Calculated properties

At the HSE06 level, CdAu2GeS4 (Pmn21) shows a calculated E_gap of 2.04 eV.
At the PET-OMAD-S (machine-learned potential) level, BiPd8Mg6As (P2/m) shows an isotropic shear modulus μ (Hill approximation) of 25.47 GPa, a VRH Young's modulus of 70.69 GPa, a Poisson's ratio from the Hill-averaged bulk and shear moduli of 0.388, a polycrystalline longitudinal sound velocity of 4.100 km/s, an isotropic aggregate VS of 1.756 km/s and a θD from elastic constants of 234.0 K.
According to r2SCAN, Ni2CoMg5O8 (P4/mmm) (remark: not the ground state) has a bulk modulus B0 of 182 GPa.
According to PBEsol, AlScN2 (C2/m) (same cell size and shape as GaAlN2) has a conduction-band effective mass of 0.29 mₑ.
According to SevenNet-l3i5 (machine-learned potential), SnZnPb2Te4 (P2/m) has a bulk modulus B0 of 39 GPa.
At the PBEsol level, Pd3Sr2O5 (Cmmm) (under 15 GPa pressure) (remark: doubtful) shows an electronic DOS in a window of about ±0.2 eV centered on the Fermi energy of 0.594 states/eV per atom.
According to PET-MAD-S 1.6 (machine-learned potential), Hf4N3 (R-3m) has a bulk modulus B0 of 198 GPa.
At the HSE06 level, Hg2Cd2STe3 (P3m1) (remark: doubtful: the gap is so narrow that the bands may be inverted) shows a hole effective mass (harmonic mean over directions) of 0.101 mₑ.
At the HISS level, Y2ScZn6Al6 (Fmmm) (-1.2% uniaxial strain along [001]) shows a calculated E_gap of 0.00 eV.
At the r2SCAN+D3(BJ) level, TiSHCl (R3m) shows a V/N of 14.6 Å3/atom.
According to PBEsol, Al2ZnCu3 (Imma) ((001) in-plane biaxial strain of -2.4%) has a calculated E_gap of 0.00 eV.
According to SCAN, MgSiAsP (P1) (P1 order with 58% unlike pairs) has a calculated E_gap of 1.49 eV.
At the MACE-MPA-0 (machine-learned potential) level, Bi2Ge2S7 (C2/m) shows a V/N of 27.5 Å3/atom.
At the MACE-MPA-0 (machine-learned potential) level, BaLaFeTiO6 (I-4) (remark: not the ground state) shows a frequency of the lowest Γ-point optical mode (negative values denote imaginary frequencies) of -85.57 cm-1.
At the PBEsol level, Cu3AgNb4O12 (P1) (at 2.5 GPa) shows a calculated E_gap of 0.75 eV.
At the PBEsol level, Ag3Pt2Y3 (P-62m) shows a V/N of 21.1 Å3/atom.
According to mTASK, CrLiK2H6 (P-3m1) has a magnetization M of 0.30 μB/atom.
At the r2SCAN+D3(BJ) level, HfTaS2Se2 (C2/m) (-1.5% biaxial strain in the (100) plane) shows a V/N of 21.7 Å3/atom.
At the MACE-MPA-0 (machine-learned potential) level, Bi4Li3La3 (I-43d) shows a bulk modulus B0 of 41 GPa.
According to r2SCAN, GaAlCr5Mo (Pmm2) ((001) biaxial strain, ε∥ = +2.4%, ε⊥ = 0) has an electronic DOS in a window of about ±0.2 eV centered on the Fermi energy of 0.657 states/eV per atom, an E_strain of 22.29 meV/atom and an avg. in-plane stress (+ = tension) of 11.37 GPa.
According to PBEsol, Ga2Na2SeTe3 (Fmm2) ((010) in-plane biaxial strain of +1.2%) has a lattice parameter a of 6.733 angstrom, a lattice parameter b of 11.28 angstrom, a c of 11.35 angstrom, a ρ of 4.986 g/cc, an avg. NN distance rNN of 2.756 angstrom and a shortest Ga–X distance (X in the first shell) of 2.456 angstrom.
As measured, unstrained Mg3N2 (body-centred cubic, Ia-3) has a density of 2.71 g/cm³. According to HSE06, anti-La2O3-type Mg3N2 ((11-20) in-plane biaxial strain of +1.5%) has a lattice parameter a of 3.442 angstrom, a c of 5.729 angstrom, a ρ of 2.887 g/cc, an avg. NN distance rNN of 2.122 angstrom, a shortest Mg–X distance (X in the first shell) of 2.051 angstrom and a longest Mg–neighbour distance in the first coordination sphere of 2.460 angstrom.
At the TASK level, TiMoGe (Pnma) (+1% uniaxial strain along [010]) shows an electronic DOS in a window of about ±0.4 eV centered on the Fermi energy of 0.460 states/eV per atom.
According to HSE06, Al2Cu2AgNi3 (R3m) (same cell size and shape as Ni3AgCu2Sn2) has an electronic DOS in a window of about ±0.2 eV centered on the Fermi energy of 0.414 states/eV per atom.
At the PBEsol level, a 2D sheet of AmOBr shows a formation energy from the elements of -2.62 eV atom⁻¹.
At the MACE-MPA-0 (machine-learned potential) level, Cr2VRu2N5 (R3m) (remark: without LO-TO splitting) shows a maximum zone-center phonon frequency (no LO-TO splitting) of 470 cm-1.
At the GFN1-xTB (tight binding) level, Ge5Si4C (Imm2) (+3% biaxial strain in the (001) plane) shows an electronic DOS in a window of about ±0.2 eV centered on the Fermi energy of 0.062 states/eV per atom.
At the PBEsol level, ZnCd2PbSe4 (Pm) shows a formation energy from the elements of -0.49 eV atom⁻¹.
According to rev-vdW-DF2, Sn3Se2Te (P-3m1) (started as P3m1) has an energy relative to the P-3m1 phase of 0.00 meV/atom.
According to r2SCAN, Al2MgSe4 (I-42m) has a V/N of 25.2 Å3/atom.
At the MACE-MPA-0 (machine-learned potential) level, InNi2PdSb (P3m1) shows a V/N of 16.8 Å3/atom.
At the PBEsol level, Co3U (R-3m) shows a calculated E_gap of 0.00 eV.